According to r2SCAN+rVV10, CsCd2Cl5 (cesium cadmium chloride) (Cmcm, #63) has an enthalpy of formation of -1.66 eV/atom.